DFT results

With r²SCAN, we obtain for LiTaO3 (space group Pnma) a formation energy from the elements of -2.8 eV per atom. Measurements on LiTaO3 (hexagonal, R3c) find a formation enthalpy of -1419.2 kJ/mol (298 K).
Calculations on Al2LaO6Sc (space group I-42m) with SevenNet-0 (machine-learned potential) yield a formation energy from the elements of -3.2 eV per atom.